Computed values

Calculations on rhombohedral TeO$_{3}$ [#167] (+2.25% shear, axes [0001] and [11-20]) with HSE06+D3(BJ) yield a calculated lowest direct band-gap energy E$_{dir}$ of 2.771 eV.
With HSE06 hybrid DFT, we obtain for orthorhombic BaCaTi$_{2}$O$_{6}$ [#25] a calculated lowest direct band-gap energy E$_{dir}$ of 4.188 eV.